Within LAK on r2SCAN geometries, a Zn atom (with a share of the trapped electrons; neighbours O at 1.95, 1.97 and 1.99 Å; nearest metal Ga at 2.44 Å; 1.52 Å from the defect) at an O vacancy (charge 0; the missing O was bonded to 2 Ga and 1 Zn; nearest metals Zn at 1.5 Å, Ga at 1.5 Å, Ga at 2.6 Å, In at 3.3 Å and In at 3.8 Å) in amorphous InGaZnO4 of low density (5.24 g/cm³) (remark: such values missed their lab check; a learned potential made the glass; includes a lasting rearrangement of the glass) is found to have a ⁶⁷Zn NMR quadrupolar coupling parameter C_Q of 6.6 MHz and a η (EFG) of 0.52.